Formula, Space group, System, Theory, Result
ordered Cd0.4Hg0.6S0.2Te0.8, Cm, "neutral vacancy on the Hg sublattice (site 3 of 3), supercell size: 30 atoms", DFT (r2SCAN), mean outward shift of the defect site's first shell of neighbours -0.282 Å; largest shift of a host atom 0.376 Å
PtPdAl, Pnma, "neutral vacancy on the Al sublattice, supercell size: 24 atoms", SCAN, density of states within about 0.4 eV of the Fermi level 0.378 states/eV per atom
CsC2N5, C2/c, "(001) surface, 15.0 Å film", HSE12, ionization energy 7.5 eV
TiAu9, C2/m, -, PET-OMat-S (machine-learned potential), shear modulus (Hill average) 20.38 GPa; Young's modulus (Hill average) 58.20 GPa; Poisson's ratio (Hill average) 0.428; longitudinal speed of sound in a polycrystal 3.077 km/s; transverse speed of sound in a polycrystal 1.092 km/s; elastic Debye temperature 141.8 K
LaAuS2, Pbcm, "neutral Cu interstitial, 32-atom supercell, referenced to the pure elements", DFT-PBEsol, defect formation energy 1.4 eV
MgTiNb2O8, C2, -, hybrid DFT (HSE06), calculated widest gap near the Fermi level 4.126 eV; calculated gap between filled and empty levels 4.126 eV
SrAgIn2, R-3m, -, optPBE-vdW, energy of formation -0.3 eV/atom
A15 Nb3Ge, Pm-3n, -, TASK, density of states within about 0.4 eV of the Fermi level 0.999 states/eV per atom
(101) TaAl surface, I41/amd, slab thickness = 10.7 Å, DFT-PBEsol, surface energy 2.2 J/m2
ScZr5N6, C2/m, "Sn-for-Zr substitution (site 3 of 3), 1 in every 15 substituted", r2SCAN+D3(BJ), substitution energy 6.3 eV
ThCr2Si2-type LaCo2Si2, I4/mmm, "neutral vacancy on the Si sublattice, 25-atom supercell, referenced to the pure elements", DFT (r2SCAN), defect formation energy 3.4 eV
Ba2YS3, P-3m1, -, DFT-PBEsol, lowest optical phonon at the zone centre (negative if imaginary) 78.20 cm⁻¹
Y3Ir2NiAl3, P-62m, -, hybrid DFT (HSE06), calculated band gap 0.0 eV
AsSeCl, C2/m, "freestanding sheet, number of layers: 3", rVV10, hole mass (harmonic mean over directions) 0.645 m_e
HfZr2STe5, Cm, "freestanding sheet, 1 ML", r2SCAN+rVV10, density of states within about 0.2 eV of the Fermi level 0.198 states/eV per atom
Ba2Ta15O32, R-3, -, MACE-MPA-0 (machine-learned potential), energy of formation -2.9 eV/atom